## MgHfZr (P2/m), 1 + 1 superlattice
r2SCAN results
mean atomic volume: 23.0 Å^3/atom